DFT results

formula & system & theory & remark & adsorbate–substrate bond distance d(F–Al) [Å] & perpendicular height above the outermost heavy atom of the adsorbate-free substrate [Å] \\
\hline
amorphous Al2O3 with 7.2 F per nm² & F atom (bonded to Al of the surface) of reacted CF2 (split into CF (on Al and O) and F (on Al)), coverage 0.90 per nm² & r2SCAN+rVV10 & one small patch, and a learned potential made the glass; the surface is metastable, as it has a lower form; other products may be lower & 1.66 & 0.4 \\